Simulation summary

Q: What does hybrid DFT (HSE06) give for Ga3PAsSb (space group P3m1) (uniaxial [0001] strain of +2%)?
A: The calculated VBM–CBM gap is 0.22 eV.